Within DFT (r2SCAN), BeHfB (No. 187) is found to have a lowest principal value of ρ_e-ph at room temperature from the r2SCAN functional of 10.30 μΩ·cm, a ratio of the largest to the smallest principal resistivity calculated with r2SCAN of 1.15, a ρ_ph(77 K) from Ziman's formula with r2SCAN of 1.07 μΩ·cm, a temperature coefficient of the phonon-limited resistivity at room temperature in r2SCAN of 0.462 % per K, a Drude relaxation time at room temperature (r2SCAN) of 12.5 fs and an unscreened plasma frequency ω_p from the r²SCAN functional of 6.03 eV.
Within DFT (r2SCAN), Ga3Cu2Sc (No. 191) is found to have a volume of 15.3 Å³/atom.
Tl3VO4 (thallium(I) orthovanadate) (No. 44) was studied in r²SCAN+rVV10, where its D_calc equals 8.01 g/cm³, its ΔE vs. competing phases equals -32 meV/atom and its atomisation energy per atom equals 4.61 eV atom⁻¹.
Within r²SCAN+rVV10, cubic thallium iodide is found to have a conduction-band density of states effective mass of 0.84 m₀, a minimum directional electron effective mass of 0.35 m₀, an effective electron mass m_n* in the direction of largest mass of 0.35 m₀, a vertical energy gap from the conduction band edge to the next band up of 0.00 eV, a DOS effective mass m_d* for holes of 3.44 m₀ and a hole effective mass in the lightest direction of 0.57 m₀.
infinite-layer FeSrO2 was studied in DFT (r2SCAN), where its conduction-band density of states effective mass equals 0.515 m₀, its minimum directional electron effective mass equals 0.162 m₀, its effective electron mass m_n* in the direction of largest mass equals 0.952 m₀, its vertical energy gap from the conduction band edge to the next band up equals 1.29 eV, its DOS effective mass m_d* for holes equals 5.464 m₀ and its hole effective mass in the lightest direction equals 0.545 m₀.
Within DFT-PBEsol, Ba5Zn3Al2Bi (P-6m2) is found to have a volume of 30.7 Å³/atom.
Cd2AlSbSe2 (Imm2) was studied in hybrid DFT (HSE06), where its total magnetic moment per atom equals 0.00 μB per atom.
Within vdW-DF-cx, Th2KTe6 (No. 139) is found to have a calculated VBM–CBM gap of 0.00 eV.
TiNF (titanium nitride fluoride) (No. 109) was studied in r²SCAN+D4, where its total magnetic moment per atom equals 0.00 μB per atom.
B20 AlPt (No. 198) was studied in DFT (r2SCAN), where its current spin polarization P (majority minus minority) equals 0.0 %.
Within DFT (r2SCAN), CaSnF6 (R-3) (remark: without LO-TO splitting) is found to have a highest Γ-point phonon frequency of 613 cm⁻¹.
Ca2AsI (No. 166) was studied in G0W0 from r²SCAN (with r²SCAN's spin-orbit coupling added), where its calculated E_g^dir (G0W0+SOC) equals 3.24 eV and its calculated energy difference between the lowest direct and fundamental quasiparticle gaps (G₀W₀ including spin–orbit coupling) equals 0.47 eV.
Ca2HgAsP (Cmc21) was studied in the Wannier-Mott model (on r²SCAN's masses and permittivity), where its effective Bohr radius of the Mott-Wannier exciton equals 50.8 Å and its Wannier–Mott exciton Rydberg energy Ry* equals 0.014 eV.
Within G0W0 from r²SCAN, PbNaF3 (No. 161) (start: r²SCAN) is found to have a lowest direct QP gap from one-shot GW starting from r2SCAN of 7.32 eV and an energy of the minimum direct gap above E_g in r²SCAN-based G₀W₀ of 0.04 eV.
Heusler BiPd2Y was studied in DFT-PBE, where its volume equals 21.0 Å³/atom.
NiSbTe (No. 156) (wavelength: 633, thickness: 10) was studied in DFT-PBE, where its chroma equals 6, its integrated solar absorptance A_sol of an optically flat surface equals 35 %, its T_vis (daylight, 10 nm thick film) equals 21 %, its spectral width of the hyperbolic region equals 0.00 eV and its reflectance contrast between polarisations at 633 nm equals 4 points.